a-Al2O3 with a surface OH coverage of 7.2 per nm², reaction Mo(CO)6 → Mo(CO)5* + CO at a full inhibitor layer of (dimethylamino)trimethylsilane (bound by SiMe3(NMe2) + H* → SiC3H9* + C2H7N; 2.7 per nm²), less one molecule per cell,, 1.11 nm² of surface per supercell by rev-vdW-DF2//r2SCAN+rVV10 (remark: not checked against measurements; one patch of a glass that a learned potential made; the slab has a lower form) -> transition-state energy (relative to the separated reactants) 0.80 eV, activation barrier (from the adsorbed state) 1.30 eV, reaction energy (from the separated reactants to the adsorbed products) -0.02 eV, reaction energy (from the separated reactants to the separated products) 0.24 eV
TiI4 adsorbed on α-cristobalite SiO2(101) with 4.9 single silanols per nm², coverage 0.61 per nm², intact by r2SCAN+rVV10 (remark: this method missed its lab check) -> adsorption energy (negative if bound) -0.73 eV
orthorhombic AuTe2I (Pmma), r2SCAN-relaxed structure, b < c < a by HSE06 + Boltzmann transport with a constant mean free path (remark: the same calculation in r2SCAN missed its lab check; without dispersion, so weakly bound layers or chains may lie too far apart; its Fermi surface is small, so slight doping could change this greatly; so anisotropic that a polycrystal's value can lie far from the mean) -> apparent carrier density from the size of the mean Hall coefficient at 295 K 0.0235 ×10²² cm⁻³, Hall mobility at 295 K per nm of mean free path 6.23 cm²/(V s)
surface reaction SiClCH3(ads) → SiCH3(ads) + Cl(ads) on C49-TiSi2(021) with Si termination (lattice parameters a < c < b) by harmonic transition-state theory on rev-vdW-DF2 (remark: this method missed its lab check on barriers) -> log10 of the forward rate constant in s⁻¹ (200 °C) 9.9, log10 of the forward rate constant in s⁻¹ (300 °C) 10.3, log10 of the forward rate constant in s⁻¹ (400 °C) 10.7, log10 of the backward rate constant in s⁻¹ (300 °C, per site at unit coverages) 4.7
the reaction NHN* → N2* + H* on W(110) by harmonic transition-state theory on optB88-vdW//rev-vdW-DF2 (remark: the same calculation in rev-vdW-DF2 missed its lab check on barriers) -> log10 of the forward rate constant in s⁻¹ (200 °C) 1.8, log10 of the forward rate constant in s⁻¹ (300 °C) 3.9, log10 of the forward rate constant in s⁻¹ (400 °C) 5.3, log10 of the backward rate constant in s⁻¹ (300 °C, per site at unit coverages) -0.3
CH5N binding to [In(H2O)6]³⁺ in water (giving [In(CH5N)(H2O)5]³⁺ + H2O), ligand, in any protonation state: methylamine by r2SCAN-D4/SMD//B3LYP-D4 with 12 explicit outer waters (remark: the same calculation in ωB97M-V/SMD missed its lab check; the method's mean absolute error on like measurements is 1.9 log units) -> log10 of the binding constant at 25 °C 5.5
hexagonal Ta3AlC2 (P6_3/mmc), geometry optimized at the r²SCAN level by PBEsol + Boltzmann transport with a constant relaxation time (remark: the same calculation in r2SCAN missed its lab check on Hall coefficients for a constant mean free path) -> ordinary weak-field Hall coefficient at 295 K (negative if electron-like) (field along a) 0.766 ×10⁻¹⁰ m³/C, ordinary weak-field Hall coefficient at 295 K (negative if electron-like) (field along c) -67.3 ×10⁻¹⁰ m³/C, ordinary weak-field Hall coefficient at 295 K (negative if electron-like) (averaged over directions) -21.9 ×10⁻¹⁰ m³/C
In–O bond cleavage by F⁻ in the indium silicate cluster model In(OH)2(H2O)-OSi(OH)3 in aqueous solution, pathway with the entering group first bound to the metal, at 1 M etchant with 3 more explicit waters by PBE0-D3(BJ)/SMD//B3LYP-D4 (remark: this method missed its lab check; includes the metal's uptake of water; the metal may hold too few waters; forms with a further bridge, which can be much lower, were left out) -> Gibbs energy of the reactant complex relative to the separated reactants (25 °C) -16.9 kJ/mol, Gibbs energy of the first transition state relative to the separated reactants (In-F forms, 25 °C) 1.2 kJ/mol, Gibbs energy of the first intermediate relative to the separated reactants (with the bond whole and a new group other than water on the metal, 25 °C) -29.2 kJ/mol, Gibbs energy of the second transition state relative to the separated reactants (2 H transfers, 25 °C) -0.7 kJ/mol, Gibbs energy of the second intermediate relative to the separated reactants (with the bond whole and a new group other than water on the metal, 25 °C) -14.2 kJ/mol, Gibbs energy of the third transition state relative to the separated reactants (In-O breaks, 25 °C) -0.6 kJ/mol